Task: estimate the HSE result for interstitial Ni in GaAl₃P₄ (space group P4̄3m) (alloy with an ordered atomic arrangement).
Answer: nearest-neighbour Ni–P distance, charge state +1 2.35 Å